Au3In (Pmmn) / r2SCAN meta-GGA / calculated density: 15.93 g/cm^3 / decomposition energy (negative if stable): 1 meV per atom / E_coh: 3.31 eV/atom / DOS at E_F: 0.31 per eV per atom
zircon gadolinium vanadate / r2SCAN meta-GGA / calculated density: 5.48 g/cm^3 / decomposition energy (negative if stable): -211 meV per atom / E_coh: 6.59 eV/atom [measured: density = 5.48 g/cm³ (zircon, single crystal)]
Ba2 Ca1 P2 (P21/c, no. 14) / r2SCAN+rVV10 / calculated density: 3.78 g/cm^3 / decomposition energy (negative if stable): 0 meV per atom / E_coh: 4.06 eV/atom
chalcopyrite magnesium germanium phosphide / r2SCAN meta-GGA / calculated density: 2.99 g/cm^3 / decomposition energy (negative if stable): 4 meV per atom / E_coh: 3.49 eV/atom [measured: MgGeP2 (sphalerite, F-43m): density = 2.92 g/cm³ (298 K, X-ray)]
Al1 Co1 Tc1 (I4mm, no. 107) / r2SCAN meta-GGA / calculated density: 8.04 g/cm^3 / decomposition energy (negative if stable): 169 meV per atom / E_coh: 5.10 eV/atom / DOS at E_F: 0.55 per eV per atom
Au1 N1 Np1 (P4/nmm, no. 129) / r2SCAN meta-GGA / calculated density: 13.66 g/cm^3 / decomposition energy (negative if stable): -28 meV per atom / E_coh: 5.33 eV/atom / DOS at E_F: 0.43 per eV per atom
Cu1 La1 Sb2 (P4/nmm, no. 129) / r2SCAN+rVV10 / calculated density: 7.48 g/cm^3 / decomposition energy (negative if stable): -15 meV per atom / E_coh: 4.33 eV/atom / DOS at E_F: 0.35 per eV per atom
Ga2 O1 Sc4 (I4/mmm, no. 139) / r2SCAN meta-GGA / calculated density: 4.31 g/cm^3 / decomposition energy (negative if stable): 41 meV per atom / E_coh: 4.86 eV/atom / DOS at E_F: 0.21 per eV per atom